At the r2SCAN on r2SCAN+rVV10 geometries level, an O atom (bonded to H and C; donating an H bond to O) of intact adsorbed HCOOH on Al2O3 (amorphous, 7.2 surface OH per nm²) (coverage 0.90 per nm²) (remark: one small patch, and a learned potential made the glass; the surface is metastable, as it has a lower form; at best metastable, as a reacted form is lower) shows a ground-state q_Bader(O) of -1.23 e.

At the LDA on r2SCAN geometries level, slip by 1/2[1-10] on the (111) plane in PbSe (Fm-3m) (remark: not checked against measurements; the crystal is soft or unstable, so it depends on the cell's height) shows an unstable stacking energy, atoms relaxed only perpendicular to the fault plane of 657 mJ/m².

According to r2SCAN+rVV10, an unsupported 6-cation-layer (010) slab cleaved from ferroelectric o-HfO2 (Pca21) (polar axis c, bare) (remark: not checked against measurements) has a normalised mid-film polar displacement δ/δ_bulk along the bulk displacement direction of 108 %, an absolute in-plane polar displacement of the cations with respect to the anions at mid-film of 0.311 Å and an out-of-plane cation–anion polar displacement magnitude δ_⊥ at the film center of 0.000 Å.

At the r²SCAN level, an In atom (with a share of the trapped electrons; neighbours O at 2.12, 2.13 and 2.13 Å; nearest metal Zn at 2.58 Å; 3.79 Å from the defect) at an O vacancy holding one H (charge -1; as H on metal; the missing O was bonded to 1 Ga and 2 Zn; nearest metals Zn at 1.8 Å, Zn at 2.5 Å, Ga at 2.7 Å, Zn at 3.4 Å and Ga at 3.8 Å) in amorphous InGaZnO4 of low density (5.53 g/cm³) (remark: a learned potential made the glass; metals trap two of the electrons, and in HSE06 such forms are almost never as stable as charge +1) shows a change in s-orbital occupation in the atomic sphere relative to the same atom in the defect-free structure of 0.16.

According to r2SCAN+rVV10, the etch step (*Ge)(*Si)(*SiH)SiF + HF(g) → (*Si)(*SiH)SiF2 + *GeH (HF breaking the Si-Ge back bond; Ge in place of one of the site's Si neighbours) on dimer-reconstructed Si(100)-(2×1) surface with each dimer atom capped by one H (1.18 nm² cell) has a Si-F separation at the saddle point (bond formed in the reaction) of 1.94 Å, a Ge-H separation at the saddle point (bond formed in the reaction) of 1.92 Å, a F-H separation at the saddle point (bond broken in the reaction) of 1.07 Å, a Si-Ge separation at the saddle point (bond broken in the reaction) of 2.81 Å and a lower bound on the magnitude of the transition-state imaginary frequency of 442 cm-1.

According to PBEsol on HSE06 geometries, an interstitial H atom adjacent to a vacancy on the N sublattice in β-Si3N4 (P6_3/m) (charge -3, spin 1/2, on the N site with 3 Si at a mean 1.74 Å, about Cs symmetry, nucleus: H with 1 Si at 1.57 Å, part of the defect, 1.57 Å from the atom with the most spin) has a ¹H Fermi contact coupling of -9.14 MHz, an electron–nuclear dipolar coupling A_dip of ¹H (A∥ = A_iso + 2A_dip) of 3.07 MHz and a spin density integrated over the atom's Voronoi cell of 0.017 electrons.

According to r2SCAN with HSE06 band edges, interstitial N in hexagonal La2O3 (P-3m1) (with the pure elements as reservoirs) (remark: a lower state may be missing; not checked against measurements) has an E_form (E_F at midgap) of 3.41 eV and a favoured charge state with the Fermi energy at the middle of the band gap of -1 e.

According to transition-state theory on r2SCAN+rVV10 with PBEsol's prefactor, a lone Ru adatom on the Mo-alloyed Cu(100) surface, with Mo in 25% of top-layer sites (remark: not checked against measurements; the added element's arrangement is assumed) has a site-to-site jump frequency per path along the easiest direction at 25 °C of 5e-08 s⁻¹, a site-to-site jump frequency per path along the easiest direction at 100 °C of 0.00057 s⁻¹, a site-to-site jump frequency per path along the easiest direction at 250 °C of 24 s⁻¹ and a site-to-site jump frequency per path along the easiest direction at 400 °C of 9100 s⁻¹.

At the HSE level, the W adatom on the S side of free-standing monolayer Janus 2H-WSSe (remark: the same atoms are lower as another defect; not checked against measurements) shows a formation energy for charge state q = 0, with μ_W from body-centered cubic W of 6.22 eV.

According to DD-r2SCAN, a B substitutional on Si adjacent to a B substitutional on Si in 4H-SiC (P6_3mc) (in its lowest form at each charge) (remark: not checked against measurements) has a relaxation volume in charge state 0 of -9.5 Å3, a strain derivative of the formation energy in charge state 0 under tensile biaxial strain in the (001) plane of 249 meV/%, a strain sensitivity of the defect formation energy under [100] uniaxial tensile stress, signed minimum over orientations (q = 0) of 46 meV/% and a strain derivative of the defect formation energy for uniaxial stress along [100] (tensile strain positive), charge state 0, maximum over defect orientations of 139 meV/%.

At the r²SCAN level, Al (Fm-3m) (in uniaxial strain normal to (100), lateral lattice held) shows a d(Al–Al) (most elongated Al–Al bond, tensile strain ε = 0%) of 2.820 Å, a d(Al–Al) (most elongated Al–Al bond, tensile strain ε = 1.2%) of 2.837 Å, a d(Al–Al) (most elongated Al–Al bond, tensile strain ε = 3%) of 2.863 Å, a d(Al–Al) (most elongated Al–Al bond, tensile strain ε = 6%) of 2.906 Å, a d(Al–Al) (most elongated Al–Al bond, tensile strain ε = 9%) of 2.950 Å and a d(Al–Al) (most elongated Al–Al bond, tensile strain ε = 12%) of 2.994 Å.

At the r2SCAN+rVV10 level, a Pt adatom on bare TiN(100) (remark: the program warned about an electronic state) shows a nearest-neighbor N distance at the saddle point of the minimum-barrier hop of 2.30 Å, a transition-state height above the clean surface's topmost atom, for the lowest-barrier hop of 1.94 Å, a Bader charge at the transition state of the lowest-barrier hop of -0.72 e and an adatom local spin magnetic moment, magnitude, by Hirshfeld analysis at the saddle of the minimum-barrier hop of 0.23 μB.

According to harmonic transition-state theory on rev-vdW-DF2, the reaction HCOOH* → COOH* + H* on Mo(110) precovered with 5.3 Cl per nm² (1.12 nm² cell) (remark: this method missed its lab check on clean surfaces' barriers; the barrier may be too high, as the path starts above the reactants' lowest state; the layer rearranges into a higher form than its reference, and a lower one may exist) has a log10(k_rev/s⁻¹) at 300 °C, per site at unit coverages of 4.7.

According to detailed balance with unit sticking on rev-vdW-DF2, CH3CN on the Si-terminated (111) surface of CoSi2 (remark: this method missed its lab check on binding energies) has a common logarithm of the desorption rate coefficient k_des in s⁻¹ at 200 °C of 4.6, a common logarithm of the desorption rate coefficient k_des in s⁻¹ at 300 °C of 6.8 and a common logarithm of the desorption rate coefficient k_des in s⁻¹ at 400 °C of 8.3.

According to r2SCAN+rVV10//rev-vdW-DF2, bond scission in Mo(NH3)(OH)* to give Mo(NH3)* and OH* on a β-Mo2N(001) slab terminated by Mo and N atoms (remark: the same calculation in rev-vdW-DF2 missed its lab check) has an activation energy (E_a) relative to the adsorbed reactant state of 0.72 eV.

According to GGA-PBEsol, the step along [010] on the Al-terminated (100) surface of NiAl (Pm-3m) (unreconstructed, one layer high, from the vicinal (501) surface with terraces 14.3 Å wide, second lowest-energy edge termination in PBEsol at midway chemical potentials, whose least coordinated atom is Al with 6 neighbours, with 0.5 more Al atoms per period than the crystal and its terraces would have) has an excess broken bonds over the flat terrace per repeat unit of the step edge (bond length ≤ 2.98 Å) of 6, a step-edge repeat length of 2.86 Å and a step height of 2.86 Å.

According to harmonic transition-state theory on RPBE//rev-vdW-DF2, the reaction CHNC(CH3)NC* + O* → CNC(CH3)NC* + OH* on Ru(10-15) has a log10 of the forward rate constant in site⁻¹ s⁻¹ at 200 °C and unit coverages of 0.9, a log10 of the forward rate constant in site⁻¹ s⁻¹ at 300 °C and unit coverages of 3.2, a log10 of the forward rate constant in site⁻¹ s⁻¹ at 400 °C and unit coverages of 4.9 and a log10(k_rev/s⁻¹) at 300 °C, per site at unit coverages of 0.3.

At the ωB97M-V//r2SCAN+rVV10 level, the reaction O-H* + HfCl4 → O-HfCl3* + HCl at a full inhibitor layer of (dimethylamino)trimethylsilane (bound by SiMe3(NMe2) + H* → SiC3H9* + C2H7N; 3.0 per nm²) on hydroxylated monoclinic ZrO2(-111), with 4.5 bridging OH per nm² (1.33 nm² cell) (remark: not checked against measurements; the separated products may be too high) shows a reaction energy including product desorption, relative to the separated reactants of 1.83 eV.

At the ωB97M-V/C-PCM//B3LYP-D4 level, Cl⁻-induced Ta–O bond scission in the Ta2O5 model cluster TaO(OH)2-OTaO(OH)2 in water (3 further explicit waters, etchant at 1 mol/L, a path on which the metal first binds the new group) (remark: this method missed its lab check; the metal has fewer neighbors than in many solids, so may react far more easily than its film; the metal may hold too few waters; ωB97M-V's barriers on metals are below measured ones; forms with a further bridge, which can be much lower, were left out) shows a maximum Gibbs energy rise from the reactants or any on- or off-path minimum to a later transition state at 25 °C of 76.4 kJ mol⁻¹ and a log10 of the Eyring rate constant per bond (s⁻¹) at 25 °C and 1 M etchant of -0.6.

According to ωB97X-D3(BJ), gaseous TiCl2Br⁺ (singlet, cation of: bromodichlorotitanium) has a distance from the titanium centre to a ligand chlorine atom of 2.097 Å, a Ti–Br interatomic distance of 2.235 Å, a ∠Br–Ti–Cl of 112 deg and a θ_Cl-Ti-Cl of 113 deg.

At the GGA-PBEsol level, H in place of O in the a-SiO2 stack between Ru(0001) electrodes, with an added 1.1 O/nm² (1.3 Å from the electrode's outer plane at interface 1, at a site bonded to 1 Ru + 1 Si, 10.5×10¹³ per cm²) (remark: one site in one model; the defect moves or rebonds away from this site; not checked against measurements) shows a defect formation energy at the electrode Fermi level, referenced to H2 and O2 molecules of 2.55 eV.

At the scalar-relativistic ωB97M-V level, an isolated system of one neutral titanium atom and one neutral osmium atom (lowest electronic state found, head-on collision, by centre-of-mass energy) (remark: not checked against measurements; lacks spin-orbit coupling, which matters here) shows a closest-approach distance at 1 eV of 1.555 Å, a closest-approach distance at 3 eV of 1.508 Å, a closest-approach distance at 10 eV of 1.402 Å, a closest-approach distance at 30 eV of 1.253 Å and a closest-approach distance at 100 eV of 1.045 Å.

At the r2SCAN+rVV10 level, the reaction O-H* + HfI4 → O-HfI3* + HI at a full inhibitor layer of (dimethylamino)trimethylsilane (bound by SiMe3(NMe2) + H* → SiC3H9* + C2H7N; 2.8 per nm²) on amorphous SiO2 with 4.1 OH per nm² (1.45 nm² cell) (remark: an unconfirmed saddle; one patch of a glass that a learned potential made; the slab has a lower form) shows a TS bond length of the reacting H–I pair of 1.83 Å, a TS bond length of the reacting Hf–O pair of 2.07 Å, a TS bond length of the reacting O–H pair of 1.27 Å and a TS bond length of the reacting Hf–I pair of 3.84 Å.

At the LAK on r2SCAN geometries level, a Zn atom (bonded to 4 O; 3.49 Å from the defect) at an O vacancy holding one H (charge -1; as H on metal; the missing O was bonded to 1 In, 1 Ga and 2 Zn; nearest metals Zn at 1.4 Å, Ga at 1.6 Å, Zn at 2.3 Å, In at 2.4 Å and Ga at 3.4 Å) in a-InGaZnO (In:Ga:Zn = 1:3:2) (remark: such values missed their lab check; a learned potential made the glass; it may ionize in a larger cell; metals trap two of the electrons, and in HSE06 such forms are almost never as stable as charge +1) shows a C_Q (e²qQ/h) of ⁶⁷Zn of 20.1 MHz.